DFT results

We ran r2SCAN on Ho3Hg (space group Pmc21) and found that its density is 10.29 g/cm³ and its states at Fermi level is 0.86 per eV per atom. We ran r2SCAN+U on CoCrO(PO4) (space group C2/m) and found that its density is 3.87 g/cm³ and its energy above competing phases is 54 meV/atom. We ran r2SCAN+U on KFe3O5 (space group C2/m) and found that its density is 4.45 g/cm³ and its energy above competing phases is 17 meV/atom. We ran r2SCAN on Ba2LaTaO6 (space group C2/m) and found that its density is 7.08 g/cm³, its energy above competing phases is -31 meV/atom and its cohesive energy is 6.68 eV/atom.